DFT results

According to DFT (PBEsol), A15 Ta3Ge [Pm-3n] has a theoretical density of 15.25 g/cm3, a formation energy ΔE_cp relative to the most competing phases of 118 meV per atom and a density of states at the Fermi energy of 1.31 per eV per atom. Measurements on Ta3Ge (Fe3P type, I-4) find a density of 14.83 g/cm³ (X-ray density, X-ray powder diffraction).
At the DFT (PBEsol) level, trigonal SnTi2O6 [P-31m] shows a theoretical density of 5.34 g/cm3 and a formation energy ΔE_cp relative to the most competing phases of 43 meV per atom.
According to DFT (r2SCAN), SrHf2N3 [P-3m1] has a theoretical density of 10.15 g/cm3, a cohesive energy of 6.54 eV per atom and a density of states at the Fermi energy of 0.202 per eV per atom.
According to DFT (r2SCAN), Mg4CdO5 [C2/m] has a theoretical density of 4.75 g/cm3, a formation energy ΔE_cp relative to the most competing phases of 58 meV per atom and a cohesive energy of 4.78 eV per atom.
According to DFT (r2SCAN), monoclinic Sn6AlBiO16 [C2/m] has a theoretical density of 7.01 g/cm3, a formation energy ΔE_cp relative to the most competing phases of 34 meV per atom and a cohesive energy of 4.81 eV per atom.
According to DFT (r2SCAN), orthorhombic SrCs2I4 [Pbca] has a theoretical density of 3.61 g/cm3 and a cohesive energy of 3.03 eV per atom.
According to DFT (r2SCAN), rhombohedral ThCeO4 [R-3m] has a theoretical density of 8.60 g/cm3, a formation energy ΔE_cp relative to the most competing phases of 9 meV per atom and a cohesive energy of 7.49 eV per atom.
At the DFT (r2SCAN) level, TaMoS3 [P21/m] shows a theoretical density of 7.18 g/cm3, a formation energy ΔE_cp relative to the most competing phases of 105 meV per atom, a cohesive energy of 5.46 eV per atom and a density of states at the Fermi energy of 0.35 per eV per atom.